Simulation summary

Calculations on Ag2CuSn intermetallic (#11) with revPBE yield a density of states within about 0.2 eV of the Fermi level of 0.247 states/eV per atom.
With DFT (PBEsol), we obtain for Cs2AgTaS4 (Fddd) (+3% uniaxial strain along [100], other dimensions held) a hole mass (harmonic mean over directions) of 1.588 m_e, an energy relative to the unstrained cell of 5.095 meV/atom and a uniaxial stress, positive in tension of 1.724 GPa.
With revPBE, we obtain for IrCo2CuAl2 intermetallic (#115) (remark: not the ground state; doubtful) a density of states within about 0.2 eV of the Fermi level of 1.077 states/eV per atom.
With MACE-MPA-0 (machine-learned potential), we obtain for normal spinel MgIn2O4 a volume of 13.2 Å³/atom.
Calculations on HfPd2 (I4/mmm) (+0.8% biaxial strain in the (001) plane) with PET-OMAD-S (machine-learned potential) (remark: without LO-TO splitting) yield a highest zone-center phonon of 188 cm-1.
Calculations on the sodium lanthanum tin oxide NaLaSn2O6 (#123) with DFT (r2SCAN) yield an electron effective mass of 0.25 m_e.
Calculations on the niobium zirconium molybdenum boride NbZr2MoB8 (#47) with PET-OMat-S (machine-learned potential) (remark: without LO-TO splitting) yield a highest zone-center phonon of 772 cm-1.
With DFT (PBE), we obtain for the zirconium tungsten oxide ZrWO5 (#1) a density of 5.753 g/cm³, a mean distance to the nearest neighbour of 1.880 Å, a lattice constant a of 5.559 Å, a lattice constant b of 7.908 Å and a lattice constant c of 8.010 Å.
With DFT (PBEsol), we obtain for GaAlNP (P3m1) (at 3 GPa) a volume of 15.1 Å³/atom.
Calculations on the sodium rhenium sulfide NaReS4 (#141) with DFT (r2SCAN) yield a computed smallest direct gap of 0.589 eV.
Calculations on the yttrium scandium indium nitride YScInN3 (#107) (biaxially strained by +2% in the (100) plane, cell otherwise fixed) with DFT (r2SCAN) yield a hole mass (harmonic mean over directions) of 0.397 m_e, an energy relative to the unstrained cell of 13.45 meV/atom and a mean in-plane stress, positive in tension of 7.869 GPa.
Calculations on YLuSe2F2 (#166) (biaxially strained by +1.6% in the (0001) plane, cell otherwise fixed) with DFT (PBEsol) yield a computed smallest direct gap of 2.821 eV.
Calculations on ordered AlP0.25As0.75 (#156) with TPSS yield a hole mass (harmonic mean over directions) of 0.327 m_e.
Calculations on ordered Hg0.5Zn0.5S0.75Se0.25 (#156) with revPBE+D3(BJ) yield an elastic constant C44 of 15.31 GPa, a Poisson's ratio (Hill average) of 0.368, a longitudinal speed of sound in a polycrystal of 3.646 km/s, a transverse speed of sound in a polycrystal of 1.669 km/s and an elastic Debye temperature of 196.9 K.
With DFT-LDA, we obtain for a 2D sheet of hafnium tin sulfide HfSnS4 (constrained to the TiSnS4 lattice) (remark: doubtful) a work function of 6.51 eV.
Calculations on Zn4SbB3O10 (#8) with MACE-MPA-0 (machine-learned potential) yield a shear modulus (Hill average) of 26.93 GPa, a Young's modulus (Hill average) of 70.52 GPa, a Poisson's ratio (Hill average) of 0.309, a longitudinal speed of sound in a polycrystal of 4.713 km/s, a transverse speed of sound in a polycrystal of 2.477 km/s and an elastic Debye temperature of 359.2 K.